Simulation summary

amorphous HfO2 with 6.7 OH per nm², surface Hf atom (bonded to 6 O, and to F of the adsorbate; 3.8 Å below the adsorbate-free surface's top heavy atom) beside intact adsorbed HfF4, coverage 0.84 per nm²
functional: r2SCAN on r2SCAN+rVV10 geometries
remark: one small patch, and a learned potential made the glass
ground-state Bader charge of Hf: 2.62 e
Bader charge of Hf with the core hole (hole charge included): 2.78 e